First-principles data

DFT (r2SCAN) run on Ir3Hf deposited on SiO2 (remark: a learned potential made the glass) finished: effective workfunction Φ_eff = 4.32 eV, work function Φ of the detached electrode = 4.04 eV, work of separation W_sep without relaxation = 1.65 J/m^2
r2SCAN+rVV10 with HSE06 band edges run on R-3m CaCN2(01-12) on Fm-3m Mg2Si(110) finished: hole barrier from CaCN2 into Mg2Si = -2.12 eV, electron barrier from Mg2Si into CaCN2 = 2.20 eV
HSE06 with r2SCAN's spin-orbit shift run on ZrS2/InSe bilayer finished: calculated band gap of InSe = 2.39 eV, calculated band gap of ZrS2 = 1.98 eV
DFT (r2SCAN) run on AuNpN (space group No. 129) finished: average volume per atom = 18 Å3/atom
r2SCAN+rVV10 run on LiH(100)/BaO(100) finished: ideal work of separation (W_sep) = 0.743 J/m^2, minimum distance across the interface d_min = 1.97 Å, interface dipole potential = 1.22 eV
r2SCAN+rVV10 run on Ag(100)/cubic PbTiO3(100) (remark: this method failed a lab check: work of separation) finished: ideal work of separation (W_sep) = 1.04 J/m^2
r2SCAN+rVV10 with HSE06 band edges run on AlP(110)/BaMg2P2(0001) junction finished: hole barrier from AlP into BaMg2P2 = -0.0601 eV, electron barrier from BaMg2P2 into AlP = 0.449 eV
DFT (r2SCAN) run on Nb5Al (space group Cmmm) finished: average volume per atom = 18 Å3/atom
r2SCAN+rVV10 with HSE06 band edges run on Fm-3m NdS(100) on R-3m RbLuSe2(11-20), fit 2 (remark: this method failed a lab check: a barrier's change between two metals on one substrate; 4f levels left out) finished: n-type SBH = 0.283 eV, p-type SBH = 2.37 eV
DFT (r2SCAN) run on Fe8Co2Ga (space group No. 12), (110) face finished: WF = 3.8 eV
r2SCAN+rVV10 run on WSi2N4 on Mo0.25W0.75S2 finished: interlayer binding energy per unit area = 20.5 meV/Å^2, interfacial distance = 3.36 Å, interface dipole energy = -0.114 eV
r2SCAN+rVV10 with HSE06 band edges run on cubic PbTiO3(100)/Si(100) junction finished: hole barrier from PbTiO3 into Si = -2.00 eV, electron barrier from Si into PbTiO3 = -0.409 eV
r2SCAN+rVV10 with HSE06 band edges run on Im-3m Mo(100) on R-3m Ba3V2O8(01-12) (remark: this method failed a lab check: a barrier's change between two metals on one substrate) finished: n-type SBH = 1.02 eV, p-type SBH = 4.32 eV
r2SCAN+rVV10 run on PbSe(100)/Ca4Sb2O(001) finished: ideal work of separation (W_sep) = 0.596 J/m^2, minimum distance across the interface d_min = 2.96 Å, interface dipole potential = 0.232 eV
r2SCAN+rVV10 run on Ga2Te5(100)/hexagonal CdS(10-10) finished: ideal work of separation (W_sep) = 0.357 J/m^2, minimum distance across the interface d_min = 2.90 Å, interface dipole potential = -0.408 eV
r2SCAN+rVV10 run on ScPt(110)/BiGaO3(001) finished: minimum distance across the interface d_min = 1.99 Å, interface dipole potential = -0.853 eV
r2SCAN+rVV10 run on In(001)/Hf2Si(001) finished: ideal work of separation (W_sep) = 2.61 J/m^2, minimum distance across the interface d_min = 2.96 Å, work function difference (In minus Hf2Si) = -0.322 eV
r2SCAN+rVV10 with HSE06 band edges run on SnS on PbFI (remark: this method failed a lab check: barrier for holes) finished: hole barrier from PbFI into SnS = -1.91 eV
r2SCAN+rVV10 run on Pnma ZrPtGe(100) on P63/mmc Ru(10-10), fit 2 finished: ideal work of separation (W_sep) = 4.68 J/m^2, minimum distance across the interface d_min = 2.40 Å, work function difference (ZrPtGe minus Ru) = -1.20 eV
r2SCAN+rVV10 run on MgH2(100)/Bi2Te3(0001) finished: ideal work of separation (W_sep) = 0.160 J/m^2, minimum distance across the interface d_min = 3.02 Å, interface dipole potential = 0.309 eV
r2SCAN+rVV10 run on In(001)/MgAu(100), fit 4 finished: ideal work of separation (W_sep) = 1.65 J/m^2, minimum distance across the interface d_min = 2.70 Å, work function difference (In minus MgAu) = -0.886 eV
r2SCAN+rVV10 with HSE06 band edges run on Ba2ZrS4(001)/hexagonal CdS(11-20) junction finished: hole barrier from Ba2ZrS4 into CdS = -0.293 eV, electron barrier from CdS into Ba2ZrS4 = -1.12 eV
r2SCAN+rVV10 with HSE06 band edges run on ZnSiN2(100)/GdVO4(110) junction (remark: 4f levels left out) finished: hole barrier from ZnSiN2 into GdVO4 = 0.874 eV, electron barrier from GdVO4 into ZnSiN2 = 1.29 eV
r2SCAN+rVV10 run on Mn2Au(001)/RuGe(100) (remark: this method failed a lab check: work of separation) finished: ideal work of separation (W_sep) = 3.66 J/m^2
r2SCAN+rVV10 with HSE06 band edges run on Al(100)/HgI2(001) interface, fit 2 (remark: this method failed a lab check: a barrier's change between two metals on one substrate) finished: n-type SBH = 0.169 eV, p-type SBH = 1.60 eV
r2SCAN+rVV10 run on TeO2(110)/SrMg2As2(0001) finished: ideal work of separation (W_sep) = 1.35 J/m^2, minimum distance across the interface d_min = 1.90 Å, interface dipole potential = -0.110 eV
r2SCAN+rVV10 with HSE06 band edges run on BAs(110)/tetragonal BaTiO3(110) junction finished: hole barrier from BAs into BaTiO3 = 3.12 eV, electron barrier from BaTiO3 into BAs = 1.59 eV
r2SCAN+rVV10 run on YZn(110)/Pb(110) finished: ideal work of separation (W_sep) = 1.81 J/m^2, minimum distance across the interface d_min = 2.71 Å, work function difference (YZn minus Pb) = -0.110 eV
HSE06 with r2SCAN's spin-orbit shift run on WSe2 on WS2 finished: calculated band gap of WS2 = 2.04 eV, calculated band gap of WSe2 = 1.72 eV
HSE06 with r2SCAN's spin-orbit shift run on In2Se3-tet on MoTe2 finished: calculated band gap of MoTe2 = 1.37 eV, calculated band gap of In2Se3-tet = 1.50 eV
r2SCAN+rVV10 run on CaNb2O6(100)/Si(110), fit 2 finished: ideal work of separation (W_sep) = 0.416 J/m^2, minimum distance across the interface d_min = 3.08 Å, interface dipole potential = -1.54 eV
r2SCAN+rVV10 with HSE06 band edges run on Ni(001)/LaScO3(100) interface finished: n-type SBH = 2.17 eV